DFT results

Within harmonic transition-state theory on rev-vdW-DF2, *CH$_3$CH(CH$_2$)NC(CH$_3$)NCH(CH$_3$)CH$_3$ → *CH$_3$CH(CH)NC(CH$_3$)NCH(CH$_3$)CH$_3$ + *H over Co(0001) (remark: this method missed its lab check on barriers) is found to have a log10 of the forward rate constant in s⁻¹ (200 °C) of 8.9, a log10 of the forward rate constant in s⁻¹ (300 °C) of 9.7, a log10 of the forward rate constant in s⁻¹ (400 °C) of 10.3 and a log10 of the backward rate constant in s⁻¹ (300 °C, per site at unit coverages) of 7.8.
Within B2GP-PLYP-D3(BJ)//ωB97X-D3(BJ), dissociative electron ionisation of isolated W(CO)(NO) (products: W(NO), CO⁺, 2 e⁻) (remark: not checked against measurements; spin-contaminated; a ground state's spin is unsure) is found to have a thermochemical threshold energy at 0 K of 15.93 eV.
a pair of Mg and Hf atoms, each substituting for Ga, at the 180° domain wall on the (10$\bar{1}$0) plane of wurtzite GaN (the zigzag inversion boundary IDB*, charge 0, defect at (0.333, 0.667, 0) and (-0.667, -0.333, 0) of the non-polar parent's cell, one defect per 99 Å² of wall) was studied in r2SCAN+rVV10, where its shortest bond of Mg (at its best place at the wall) equals 1.99 Å, its Bader charge of Mg (at its best place at the wall) equals 1.70 e, its shortest bond of Hf (at its best place at the wall) equals 1.97 Å, its Bader charge of Hf (at its best place at the wall) equals 2.33 e, its shortest bond of Mg (in its preferred domain) equals 2.00 Å and its Bader charge of Mg (in its preferred domain) equals 1.69 e.
Within r2SCAN, ruthenium adsorption system on bcc tungsten (110) with one adsorbed atom per cell (114 Å² surface cell) (remark: not checked against measurements) is found to have a fraction of reflected electrons that keep their in-plane wavevector of 0.75 and a fraction of electrons reflected into another band of 0.16.
Molybdenum diffusion via vacancies in cobalt disilicide [Fm$\bar{3}$m, cubic] (on Co's site, paired with a vacancy of Co) was studied in RPBE on r2SCAN geometries (remark: the same calculation in r2SCAN missed its lab check; a structure wasn't relaxed in its final electronic state; an upper bound), where its activation energy of diffusion at a fixed vacancy concentration equals 1.43 eV.
platinum-electrode stack, Pt(111)/a-ZrO$_2$/Pt(111), with one oxygen vacancy (7.7 Å from the electrode's outer plane at interface 1, in the amorphous ZrO2, at a site bonded to 4 Zr, 9.9×10¹³ per cm²) was studied in HSE06 (remark: one site in one model; the defect moves or rebonds away from this site; includes another atom's leaving its site; includes a wider rearrangement of the stack; a lone defect's would differ; run without spin; not checked against measurements), where its formation energy at the electrode's Fermi level (against O2 molecules) equals 1.81 eV, its scavenging energy to move this site's O into the electrode (negative if favourable) (between the electrode's inner atoms) equals 2.70 eV and its energy to move this site's O to the nearer interface (negative if favourable) equals 0.42 eV.
An O atom (neighbours Ga at 1.86 Å (which has 4 O), Ga at 1.88 Å (4 O), Ga at 2.01 Å (4 O); 2.49 Å from the defect) at an O vacancy (charge +1; the missing O was bonded to 3 Ga; nearest metals Ga at 1.8 Å, Ga at 1.9 Å, Ga at 2.7 Å, Ga at 3.4 Å and Zn at 3.4 Å) in amorphous gallium zinc oxide with an atomic Ga:Zn ratio of 2:1 was studied in HSE06 on r2SCAN geometries (remark: a learned potential made the glass; this form is never the stable one in HSE06), where its net s spin on the atom (in its PAW sphere) equals 0.007 electrons and its net p spin on the atom (in its PAW sphere) equals 0.030 electrons.
Within r2SCAN+rVV10//rev-vdW-DF2, the reaction Rh(MeCp)* + O* → Rh* + cyclo[C(CH3)(O)CHCHCHCH]* on Rh(111) (remark: this method puts whole depositions too far uphill; the slab's lower magnetic state isn't used) is found to have a reaction energy (each species adsorbed separately) of 1.16 eV.